With DD-PBE0 on r²SCAN geometries, we obtain for Ru_i in amorphous AlN (total charge +1, E_F halfway between the band edges, sample mean over cells with the metal at each cell's lowest-energy site) (remark: not checked against measurements; a learned potential made the glass) a solution energy referenced to the isolated Ru atom of -2.81 eV. Calculations on OH on Se's site in free-standing monolayer PdSe2 (pentagonal) with HSE06 yield a stable defect charge q (E_F = midgap) of 0.00 e, a most positive stable charge state of 1 e and a minimum stable charge state of -1 e. With HSE06, we obtain for interstitial N in MgAl2O4 spinel in Fd-3m (remark: a lower state may be missing; this method missed its lab check on levels) a PL FWHM (300 K, hole capture, initial charge -1) of 0.95 eV. Calculations on the reaction Hf-O + H2 → Hf-H + H-O of one molecule with one Hf-O bond in a-HfO2 (at one 1.91 Å bond picked for a low product, with the attacked Hf bonded to 6 O, and the leaving O to 2 Hf at an angle of 140° to the bond, in the product) with r²SCAN+rVV10 (remark: a learned potential made the glass; the attacked bond doesn't fully break) yield an atoms-in-molecules (AIM) charge on the Hf undergoing attack of 2.60 e, a net Bader charge on the departing O of -1.31 e, a net Bader charge on the reacting molecule's attacking H of -0.56 e and a net Bader charge on the transferring H of 0.67 e.